DFT results

We ran LAK on r²SCAN geometries on a Zn atom (bonded to 4 O at 1.90 to 2.06 Å) in a-Ga-Zn-O (cation ratio Ga:Zn = 1:5) (quenched structure 3, no defects) (remark: such values missed their lab check; a learned potential made the glass) and found that its QCC C_Q for Zn-67 is -18.7 MHz.
We ran r2SCAN on a Zn atom (bonded to 4 O; 3.55 Å from the defect) at an O vacancy (charge 0; the missing O was bonded to 3 In and 1 Zn; nearest metals In at 1.7 Å, Zn at 1.8 Å, In at 2.1 Å, In at 2.6 Å and Zn at 3.5 Å) in a-In–Ga–Zn–O with cation ratio In:Ga:Zn = 2:1:2 (remark: such values missed their lab check; a learned potential made the glass) and found that its QCC C_Q for Zn-67 is 16.2 MHz and its ηQ is 0.62.